DFT results

| compound | symmetry | system | functional | remark | result | lab value |
|---|---|---|---|---|---|---|
| rutile SnO2 | P42/mnm | (100) surface, 7.2 Å film | HSE06 | - | electron affinity 6.20 eV | SnO2 (P42/mnm): electron affinity = 4.8 eV |
| Al3B2P5 | Cm | S substituting for P (next to 1 Al and 3 B), 1 in 15 | PBE | doubtful: the moment doesn't fit the electron count, so bands are partly filled on this k-mesh | net spin magnetization integrated over the cell 0.667 Bohr magnetons; largest local magnetic moment (spin contribution) 0.174 Bohr magnetons | - |